Simulation summary

## 4H-SiC, vanadium replacing silicon neighboring chlorine replacing carbon, 4H polytype, charge +3, spin 1/2, on the quasi-cubic site of C and the quasi-cubic site of Si, about Cs symmetry, nucleus: Cl with 3 Si at 2.30 to 2.31 Å and 1 V at 2.47 Å, part of the defect, 2.47 Å from the atom with the most spin
r2SCAN on HSE06 geometries results
remark: the isotropic part lacks core polarization; in a test radical the isotropic part was over 25% off the all-electron value
isotropic hyperfine parameter A_iso of chlorine-35: -2.64 MHz
b(³⁵Cl) (with A∥ = a + 2b): -0.33 MHz